Simulation summary

Compound	Theory	Result
cubic GaSb (110) grown on orthorhombic GeF2 (011)	r²SCAN+rVV10	W_sep 0.232 J/m2; minimum distance across the interface d_min 2.02 angstrom; interface dipole barrier -0.0441 eV
orthorhombic SrCaSn (100) grown on tetragonal Ba2HfS4 (001)	r²SCAN+rVV10	W_sep 0.898 J/m2; minimum distance across the interface d_min 2.73 angstrom; interface dipole barrier -0.210 eV
orthorhombic Ca2Ge (001) grown on rhombohedral KPrO2 (10-14)	r²SCAN+rVV10	W_sep 0.801 J/m2; minimum distance across the interface d_min 2.41 angstrom; interface dipole barrier 1.80 eV
Pm-3m NbRh3(111) on Pm-3m TiIr3(111)	r²SCAN+rVV10	W_sep 6.12 J/m2; minimum distance across the interface d_min 2.69 angstrom; work function of the film minus that of the substrate -0.0220 eV
chalcopyrite CuBS2 (101) grown on orthorhombic Ba2ZnBi2 (010)	r²SCAN+rVV10	W_sep 0.948 J/m2; minimum distance across the interface d_min 2.51 angstrom; interface dipole barrier 1.34 eV
Li (110) coating on rock salt-structured TaC (110)	r²SCAN+rVV10	W_sep 2.85 J/m2; work of adhesion (limited to the metal's work of cohesion) 1.10 J/m2; contact angle 0 degrees; interface spacing 1.78 angstrom
monoclinic ScNbO4 (010) grown on trigonal BaSb2O6 (10-11)	r²SCAN+rVV10	W_sep 1.22 J/m2; minimum distance across the interface d_min 1.99 angstrom; interface dipole barrier 0.530 eV
orthorhombic NiGe (001) grown on ZrSi2-type HfGe2 (010)	r²SCAN+rVV10	W_sep 2.67 J/m2; minimum distance across the interface d_min 2.42 angstrom; work function of the film minus that of the substrate 0.618 eV